HSE06 on r2SCAN geometries gives an O atom (bonded to 3 In and 1 Zn; 3.51 Å from the defect) at an O vacancy with one H 2.7 Å away (charge -1; as H on metal; the missing O was bonded to 3 In and 1 Zn; the metals nearest to the vacant site are In at 1.5 Å, In at 2.1 Å, Zn at 2.2 Å, In at 2.4 Å and In at 3.7 Å) in a-InZnO (In:Zn = 2:1) (remark: such values missed their lab check; a learned potential made the glass; it may ionize in a larger cell; metals trap two of the electrons, and in HSE06 such forms are almost never as stable as charge +1) a ¹⁷O QCC (C_Q) of -1.38 MHz.

LAK on r2SCAN geometries predicts that an O atom (bonded to 3 Ga; 2.82 Å from the defect) at interstitial H (charge -1; as a hydroxyl; nearest metals Zn at 2.4 Å, Zn at 2.5 Å, Ga at 2.6 Å, Zn at 2.7 Å and Ga at 2.9 Å) in a-GaZnO (Ga:Zn = 1:1) (remark: such values missed their lab check; a learned potential made the glass; metals trap two of the electrons) has a ¹⁷O QCC (C_Q) of 5.47 MHz.